Crystal & Symmetry & System & Theory & Remark & Result \\
\hline
one H sitting in an O vacancy of amorphous In-Zn oxide having In:Zn = 1:2 & - & mean over 3 sites with 4 Zn around the site, Fermi level at the conduction band minimum, against ½O2 and ½H2 & HSE06 hybrid DFT & a learned potential made the glass; not checked against measurements; some of its traps are shallow in r2SCAN, and may ionise in a larger cell & formation energy of the defect in the -1 charge state 4.94 eV \\
Si-I & - & Ge–N defect pair (GeSi–NSi), charge -1, atom: Si with 1 N at 1.83 Å and 3 Si at 2.35 to 2.43 Å, 1.8 Å from the defect & PBEsol ΔSCF on r2SCAN geometries & such values missed their lab check; one k-point can split like atoms by about 0.3 eV; the frozen core may make Si's shifts 10 to 20% too large & ΔBE(Si 2p) vs. defect-free bulk 0.57 eV \\
TaSi₂ & P6₂22, #180 & interstitial Li (Liᵢ) & RPBE on r2SCAN geometries & not checked against measurements & Li defect formation energy (reference: elemental bulk Li) 2.67 eV \\
alpha-quartz SiO₂ & P3₂21, #154 & As–O defect pair (As_Si–Oᵢ), charge 0, spin 1/2, about C1 symmetry, nucleus: Si with 4 O at 1.61 to 1.62 Å, 3.02 Å from the atom with the most spin & DD-PBE0 on HSE06 geometries & - & spin-up minus spin-down electron count in the atom's Voronoi cell 0.000 electrons \\
amorphous ternary oxide containing indium and gallium in a mole ratio of 1 to 5 & - & O atom (bonded to 2 In and 1 Ga; 3.45 Å from the defect) at interstitial H (charge -1; as H on metal; nearest metals Ga at 1.6 Å, In at 2.5 Å, Ga at 3.0 Å, Ga at 3.2 Å and Ga at 3.5 Å) & r2SCAN meta-GGA & such values missed their lab check; a learned potential made the glass; usually not the lowest form at this charge & ¹⁷O quadrupolar coupling constant C_Q 4.72 MHz; EFG asymmetry parameter η 0.79 \\
gaseous Ir(hfac)(C2H4)2 & - & name: bis(ethylene)(hexafluoroacetylacetonato)iridium & ωB97M-V//ωB97X-D3(BJ) & - & iridium 5d content of the orbital vacated by vertical electron removal 84 %; iridium 6s content of the orbital vacated by vertical electron removal 7 %; rms radius of the orbital vacated by ionization without geometry relaxation 1.3 Å \\
Si–Si bond cleavage in the SiGe cluster model SiH(GeH₃)₂-SiH₃ by F⁻ in aqueous solution & - & associative pathway, 3 additional explicit waters, etchant concentration 1 mol/L & ωB97M-V/C-PCM//B3LYP-D4 & this method missed its lab check; the change with temperature is unreliable & base-10 logarithm of the per-bond Eyring rate in s⁻¹ at 80 °C and an etchant concentration of 1 mol L⁻¹ -4.2 \\
perovskite KNbO3 & - & (001) film at +2% biaxial strain, space group Amm2 & r2SCAN+rVV10 & not checked against measurements & strain energy referenced to the fully relaxed, stress-free cell 19.1 meV per formula unit; mean in-plane stress σ∥ (tension positive) 2.8 GPa \\
isolated Rh atom on suspended defect-free single-layer 2H-MoS₂, strained 6% biaxially in tension & - & adsorption site, 81-atom periodic sheet & HSE06+rVV10 on r2SCAN+rVV10 geometries & - & top filled electronic level, measured from the vacuum level on the side where the atom sits -5.80 eV; energy of the lowest unoccupied state referenced to the atom-side vacuum level -5.11 eV \\
theta-Al2O3 & C2/m & As migration by the interstitial mechanism, path: the lowest for long-range travel along one line, charge -1 & DFT (PBEsol) & a rival form or path lies close; not checked against measurements & activation volume for migration (positive when the barrier increases with pressure) -4.4 Å3; dE_m/dε for in-plane biaxial strain, (001) plane (ε > 0 in tension) 167 meV/%; change in migration barrier per unit tensile strain, uniaxial stress along [100] 49 meV/% \\
sinoite (Si₂N₂O) & - & N monovacancy (VN), total spin moment of 1 μB in the 0 charge state and 0 μB in the -1 charge state & r2SCAN meta-GGA & the same atoms are lower as another defect; such values missed their lab check & ΔE_rel at q = 0, initial geometry q = -1 1.19 eV; Huang-Rhys parameter for charge state 0, from the relaxed geometry of charge state -1 24; effective phonon frequency ħΩ for charge state 0 in the 0/-1 configuration coordinate diagram 43 meV; ΔE_rel at q = -1, initial geometry q = 0 1.27 eV; Huang-Rhys parameter for charge state -1, from the relaxed geometry of charge state 0 23; effective phonon frequency ħΩ for charge state -1 in the 0/-1 configuration coordinate diagram 49 meV \\
Si on Ti's site in amorphous Ti42C17N41 & - & mean over sites & RPBE on r2SCAN geometries & not checked against measurements; a learned potential made the glass; some hops end in hardly any well; some hops differ from the host atom's; sites were chosen for an easy hop of the host's atom & vacancy-assisted diffusion activation energy measured from the Ti self-diffusion value (difference of migration barriers, less the binding to the vacancy) -0.41 eV \\
Σ5 (110)/(7-10)[001] asymmetric tilt grain boundary in bcc W & - & - & r2SCAN meta-GGA & this method missed its lab check & grain-boundary energy γGB 2.904 J/m2; V_exc per unit area 0.32 Å \\
SiF₃(ads) on NbSi₂(10-12) with Si termination & - & - & RPBE//rev-vdW-DF2 & the same calculation in rev-vdW-DF2 missed its lab check & reaction energy to form it from the gases HF, SiH₄ and H₂ -3.57 eV \\
gaseous SnHBr⁻ & - & doublet, anion of: bromohydridotin & ωB97X-D3(BJ) & - & harmonic frequency ω_1 (of 3 modes, lowest first) 189 1/cm; harmonic frequency ω_2 (of 3 modes, lowest first) 538 1/cm; harmonic frequency ω_3 (of 3 modes, lowest first) 1620 1/cm \\
zinc-blende SiGe & F-43m & P on Ge's site next to interstitial O, an ordered alloy, in its lowest form at each charge & HSE06 hybrid DFT & a charge isn't stable at this strain; not checked against measurements & ΔEf at +2% biaxial strain in the (001) plane, lowest-energy defect orientation, q = -1, EF = E_VBM -206 meV \\
formation of Mo(NH₂NH)(OH)Cl₄ from MoOCl₄ and N₂H₄ via gas-phase addition & - & - & PBE0-D3(BJ)//ωB97X-D3(BJ) & not checked against measurements & activation enthalpy ΔH‡ at 298 K for the singlet pathway from isolated reactants 33.3 kJ/mol \\
bare Ru(0001) slab & - & reaction Hf(NMe2)4 → C8H23HfN4* + H* (by C-H scission; Hf(NMe2)4 = tetrakis(dimethylamido)hafnium) at a full inhibitor layer of C6H6 (bound by C6H6 → C6H6*; 2.5 per nm²), 1.57 nm² periodic slab model & r2SCAN+rVV10 & includes a rearrangement of the surface; the inhibitors move aside, over an unknown barrier & dTS(C–H), reacting atoms 1.68 Å; dTS(H–Ru), reacting atoms 1.98 Å; dTS(C–Ru), reacting atoms 2.55 Å \\
amorphous form of InGaZnO₄ & - & In atom (bonded to 6 O at 2.11 to 2.33 Å), pristine, quenched model 4 & LAK on r2SCAN geometries & such values missed their lab check, which had only other elements; a learned potential made the glass & ¹¹⁵In NMR quadrupolar coupling parameter C_Q -151 MHz \\
tetragonal (P42/nmc) ZrO2 with Y on 6.25% of the cation sites, Ce on 3.12% of the cation sites and compensating vacancies on 1.56% of the O sites & - & stress-free, one quasi-random Zr29Y2CeO63 cell & r2SCAN+rVV10 & - & average AIM (Bader) charge of Y 2.26 e; average AIM (Bader) charge of Zr 2.69 e; average AIM (Bader) charge of Ce 2.42 e; average AIM (Bader) charge of O -1.35 e \\
fcc Rh & - & Mn–vacancy pair moving on the Rh sublattice, path: the lowest for long-range travel & r2SCAN meta-GGA & - & migration energy 1.79 eV \\
CsCl-type LaAg & Pm-3m, #221 & r²SCAN geometry & r2SCAN + spin-orbit coupling & the lattice has imaginary phonons at 295 K in one or more functionals & average carrier speed at the Fermi level 6.34 ×10⁵ m/s \\
single Ir atom inserted into an amorphous SiCN:H network with 39 at.% H & - & q = -1, EF = Eg/2 above the VBM, average of the lowest-energy sites of all cells & DD-PBE0 on r2SCAN geometries & not checked against measurements; the glass is a bond-switching model & solution energy relative to a free Ir atom -4.31 eV \\
gas-phase dissociative ionization e⁻ + Si(allyl)(OMe)3 → Si(allyl)(OMe)2⁺ (rearranged) + OCH3 + 2 e⁻ & - & - & r2SCAN-D4//ωB97X-D3(BJ) & not checked against measurements & Eth (thermochemical, 0 K) 10.89 eV \\
single Re atom on freestanding pristine monolayer 1T-SnS₂ & - & - & RPBE on r2SCAN+rVV10 geometries & not checked against measurements; a trap on the path costs more to leave & cross-layer diffusion barrier starting at the landing site 1.53 eV \\
amorphous In-Ga-Zn oxide (In:Ga:Zn = 1:3:6) & - & O atom (bonded to 1 Ga and 2 Zn; to 1 In, 1 Ga and 2 Zn without the defect; 3.94 Å from the defect) at an O vacancy (charge +2; the missing O was bonded to 1 In and 3 Zn; nearest metals Zn at 2.2 Å, In at 2.4 Å, Zn at 2.8 Å, Ga at 3.0 Å and Zn at 3.0 Å) & LAK on r2SCAN geometries & such values missed their lab check; a learned potential made the glass & ¹⁷O quadrupolar coupling constant C_Q 2.87 MHz \\
gas-phase ion-pair formation e⁻ + MoCl3(NMe2) → MoCl2(NMe2)⁺ + Cl⁻ + e⁻ & - & - & r2SCAN-D4//ωB97X-D3(BJ) & not checked against measurements & Eth (thermochemical, 0 K) 7.50 eV \\
the reaction N2* → 2 N* on Si-terminated MnP-type RhSi(011) (axes b < a < c) & - & - & rev-vdW-DF2 & not checked against measurements & reaction energy for separately adsorbed reactants and products 1.48 eV \\
HfIrSn & P-62m, #189 & r²SCAN geometry & DFT (PBEsol) & - & G/A (ballistic) across (0001) 0.385 ×10¹⁵ S/m²; G/A (ballistic) across (10-10) 0.0516 ×10¹⁵ S/m²; G/A (ballistic) across (11-20) 0.0516 ×10¹⁵ S/m²; G/A (ballistic) across (10-11) 0.333 ×10¹⁵ S/m² \\
regular silicon-silicon bond near the interface of SiO₂ on Si(001) & - & 0.2 Å into the amorphous SiO2 from interface 2, total charge 0, reaction: Si-Si + H2 → Si-H + H-Si & HISS & one path at one site in one model; not checked against measurements & energy change of the reaction (products minus reactants) 0.29 eV \\
fluorine substituting for oxygen in amorphous indium gallium oxide with In:Ga = 3:1 & - & site: O, original coordination: 2 Ga (1.81, 1.99 Å) + 1 In (2.10 Å), Fermi level: CBM, reference states: ½F₂ and ½O₂ & DD-PBE0 & a learned potential made the glass; not checked against measurements; one site in one model & formation energy of the defect in the +1 charge state -0.73 eV \\
Si3Ge (P-4m2) with Bi on 4.17% of the Si sites (1.5×10²¹ cm⁻³) & - & ordered alloy, periodic array of neutral dopants, site beside 2 Si and 2 Ge, at the undoped r2SCAN lattice, site symmetry mm2, no spin-orbit coupling & LAK on r2SCAN geometries & the same calculation in HSE06 missed its lab check; another form is close in energy, and other methods may prefer it & Drude effective mass of the dopant-free host with as many conduction electrons, modelled with rigid bands 0.473 m_e; bare plasma frequency ωp of the pristine host under rigid-band n-type doping to the same carrier density 2.10 eV \\